DFT results

We ran BEEF-vdW on a neutral Sc-on-Y antisite (site 2 of 2) in monoclinic Y3Sc2InN6 (P2/m) (24-atom cell, from the pure elements) and found that its ΔE_f is -0.30 eV.
We ran HSE06 on a neutral In monovacancy (next to 3 Ca and 6 Mg) in trigonal CaMgIn (P31m) (27-atom cell, from the pure elements) (remark: doubtful: it includes the strain energy of another functional's geometry) and found that its ΔE_f is 1.30 eV.
When a neutral S-on-W antisite in WMoSSe3 (P21/m) (24-atom cell, from the pure elements) is calculated with r2SCAN+D3(BJ), the ΔE_f is 5.36 eV.
We ran TM on a neutral Ti vacancy (12-fold site) in Ti6BP2 (P-62m) (27-atom cell, from the pure elements) (remark: doubtful: it includes the strain energy of another functional's geometry) and found that its ΔE_f is 3.81 eV.
When a neutral Tl monovacancy in cubic CaTl3 (Pm-3m) (32-atom cell, Ca-rich) is calculated with r2SCAN (remark: doubtful), the ΔE_f is 0.32 eV.
When a neutral Pb monovacancy in monoclinic K2PbZrSe4 (P2/m) (32-atom cell, from the pure elements) is calculated with MACE-MPA-0 (machine-learned potential), the ΔE_f is 1.95 eV.
When a neutral Se vacancy in RbMnSe2 (I-4m2) (36-atom cell, from the pure elements) is calculated with r2SCAN, the ΔE_f is 0.94 eV.
We ran vdW-DF3-opt2 on a neutral Zn monovacancy (site 2 of 2) in tetragonal MgHfRh4Zn2 (P4/mmm) (32-atom cell, from the pure elements) (remark: doubtful: it includes the strain energy of another functional's geometry) and found that its ΔE_f is 2.93 eV.
When a neutral P-on-Pt antisite in tetragonal BaPt2P2 (I4/mmm) (25-atom cell, from the pure elements) is calculated with PET-OMAD-S (machine-learned potential), the ΔE_f is 0.46 eV.
We ran BEEF-vdW on a neutral Zr monovacancy in tetragonal Sc4ZrN4 (I4/m) (36-atom cell, from the pure elements) (remark: doubtful: it includes the strain energy of another functional's geometry) and found that its ΔE_f is 3.04 eV.
When neutral H at an interstitial site in hexagonal NbWIr6 (P-6m2) (24-atom cell, from the pure elements) is calculated with PET-MAD-S 1.6 (machine-learned potential), the ΔE_f is 0.89 eV.
When a neutral Br vacancy (site 1 of 3) in K2CuBr3 (Pnma) (48-atom cell, from the pure elements) is calculated with optB88-vdW (remark: doubtful: it includes the strain energy of another functional's geometry), the ΔE_f is 4.37 eV.